DFT results

With r2SCAN, we obtain for a-Si0.65Al0.35O1.825 (remark: a learned potential made the glass) a calculated bandgap energy with band tails included of 4.853 eV. With HSE06, we obtain for a-SiTaAlOxNy (Si:Ta:Al = 73:14:13, O:N = 73:27) (remark: a learned potential made the glass) a calculated bandgap energy with band tails included of 3.688 eV. With HSE06, we obtain for amorphous Si93Sr7 oxide (remark: a learned potential made the glass) a calculated bandgap energy with band tails included of 5.583 eV. With HSE06, we obtain for a-Zr–Si–O (16.7 at.% Zr, 16.7 at.% Si and 66.7 at.% O) (remark: a learned potential made the glass) a calculated energy gap including localized tail states of 5.57 eV. Calculations on amorphous Al58Si42 oxide with r2SCAN (remark: a learned potential made the glass) yield a calculated bandgap energy with band tails included of 4.371 eV. With r2SCAN, we obtain for amorphous Si59Sr35Al6 oxide (remark: a learned potential made the glass) a calculated bandgap energy with band tails included of 4.204 eV. Calculations on a-SiYLaOxNy (Si:Y:La = 55:30:15, O:N = 64:36) with HSE06 (remark: a learned potential made the glass) yield a calculated bandgap energy with band tails included of 4.412 eV. Calculations on amorphous Si52Mg48 oxide with HSE06 (remark: a learned potential made the glass) yield a calculated bandgap energy with band tails included of 5.493 eV.